With the study of a defect (r2SCAN, against HSE06's band edges), we obtain for a H interstitial in B3KO9Sr4 [Ama2, #40] a defect's formation energy in mid-gap, under the growth that favours it of 1.05 eV.

With the study of a defect (r2SCAN, against HSE06's band edges), we obtain for a Li interstitial in stannite-type Cu2S4SnZn a defect's formation energy in mid-gap, under the growth that favours it of 0.93 eV and an interstitial's formation energy in mid-gap, from its element of -0.98 eV.

Calculations on a Li interstitial in Cu2SiTe3 [Cc, #9] with the study of a defect (r2SCAN+rVV10, against HSE06's band edges) yield a defect's formation energy in mid-gap, under the growth that favours it of 1.02 eV and an interstitial's formation energy in mid-gap, from its element of -0.75 eV.

With the study of a defect (r2SCAN, against HSE06's band edges), we obtain for Li substituting for Zn in Mg8N6Zn [P63/mcm, #193] a defect's formation energy in mid-gap, under the growth that favours it of 1.81 eV.

With the study of a defect (r2SCAN+rVV10, against HSE06's band edges), we obtain for V on As's site in realgar (As4S4) [P21/c] a defect's formation energy in mid-gap, under the growth that favours it of 2.42 eV.

With the study of a defect (r2SCAN+rVV10, against HSE06's band edges), we obtain for Li on Zn's site in ZnInAsSe [R3m] a defect's formation energy in mid-gap, under the growth that favours it of 0.15 eV.

Calculations on Co substituting for Ga in calcium-ferrite-type CaGa2O4 with the study of a defect (r2SCAN, against HSE06's band edges) yield a defect's formation energy in mid-gap, under the growth that favours it of 0.14 eV.

Calculations on Sb substituting for Se in CdMg4Se5 [P3m1, #156] with the study of a defect (r2SCAN+rVV10, against HSE06's band edges) yield a defect's formation energy in mid-gap, under the growth that favours it of 1.54 eV.

With the study of a defect (r2SCAN, against HSE06's band edges), we obtain for a C interstitial in stannite-type Cu2HgSnTe4 a defect's formation energy in mid-gap, under the growth that favours it of 4.54 eV and an interstitial's formation energy in mid-gap, from its element of 4.54 eV.

With the study of a defect (r2SCAN+rVV10, against HSE06's band edges), we obtain for Br substituting for S in Cd3STe2 [P3m1, #156] a defect's formation energy in mid-gap, under the growth that favours it of -0.25 eV and a defect's formation energy in mid-gap on its cheapest site, under the growth that favours it of -0.25 eV.

With the study of a defect (r2SCAN+rVV10, against HSE06's band edges), we obtain for a F interstitial in CdCu2GeSe2Te2 [C2, #5] a defect's formation energy in mid-gap, under the growth that favours it of 1.04 eV and an interstitial's formation energy in mid-gap, from its element of -2.33 eV.

With the study of a defect (r2SCAN+rVV10, against HSE06's band edges, with one trapped carrier's self-interaction removed), we obtain for Tl substituting for Cd in Cd7Te8Zn [F-43m, #216] a defect's formation energy in mid-gap, under the growth that favours it of 0.58 eV and a defect's formation energy in mid-gap on its cheapest site, under the growth that favours it of 0.55 eV.

Calculations on Co substituting for Ga in Ga5O12Sc3 [Ia-3d, #230] with the study of a defect (r2SCAN, against HSE06's band edges) yield a defect's formation energy in mid-gap, under the growth that favours it of 0.21 eV and a defect's formation energy in mid-gap on its cheapest site, under the growth that favours it of 0.21 eV.

Calculations on Te substituting for I in Cl5Cs2ISn2 [Amm2, #38] with the study of a defect (r2SCAN+rVV10, against HSE06's band edges, with one trapped carrier's self-interaction removed) yield a defect's formation energy in mid-gap, under the growth that favours it of 0.26 eV and a defect's formation energy in mid-gap on its cheapest site, under the growth that favours it of 0.26 eV.

Calculations on Fe substituting for Si in α-quartz O2Si [P3221, #154] with the study of a defect (r2SCAN, against HSE06's band edges) yield a defect's formation energy in mid-gap, under the growth that favours it of 1.32 eV.

With the study of a defect (r2SCAN, against HSE06's band edges), we obtain for Cu substituting for Ca in K2NiF4-type Ca2GeO4 [I4/mmm, #139] a defect's formation energy in mid-gap, under the growth that favours it of 1.32 eV.

With the study of a defect (r2SCAN, against HSE06's band edges), we obtain for Sc substituting for P in MgP2 [Pna21, #33] a defect's formation energy in mid-gap, under the growth that favours it of 4.31 eV and a defect's formation energy in mid-gap on its cheapest site, under the growth that favours it of 4.31 eV.

Calculations on interstitial Al in ZrO2 [P42/nmc] with the study of a defect (r2SCAN, against HSE06's band edges, with one trapped carrier's self-interaction removed) yield a defect's formation energy in mid-gap, under the growth that favours it of -1.04 eV and an interstitial's formation energy in mid-gap, from its element of -1.55 eV.

With the study of a defect (r2SCAN+rVV10, against HSE06's band edges), we obtain for a Tl interstitial in IPb2Sb [R-3m, #166] a defect's formation energy in mid-gap, under the growth that favours it of 1.73 eV and an interstitial's formation energy in mid-gap, from its element of 1.50 eV.

Calculations on interstitial C in Be2Sn2AsP3 [C2] with the study of a defect (r2SCAN, against HSE06's band edges) yield a defect's formation energy in mid-gap, under the growth that favours it of 3.66 eV and an interstitial's formation energy in mid-gap, from its element of 3.66 eV.

Calculations on a Ni interstitial in Al4GeO8 [C2/m, #12] with the study of a defect (r2SCAN, against HSE06's band edges) yield a defect's formation energy in mid-gap, under the growth that favours it of 1.97 eV and an interstitial's formation energy in mid-gap, from its element of 1.90 eV.

With the study of a defect (r2SCAN, against HSE06's band edges), we obtain for an Al interstitial in B7Mg [Imma, #74] a defect's formation energy in mid-gap, under the growth that favours it of 2.52 eV and an interstitial's formation energy in mid-gap, from its element of 2.42 eV.

With the study of a defect (r2SCAN, against HSE06's band edges), we obtain for interstitial Si in GaAl3O6 [R-3] a defect's formation energy in mid-gap, under the growth that favours it of 5.53 eV.

With the study of a defect (r2SCAN+rVV10, against HSE06's band edges), we obtain for Fe substituting for As in As2SeTe2 [R-3m, #166] a defect's formation energy in mid-gap, under the growth that favours it of 0.47 eV.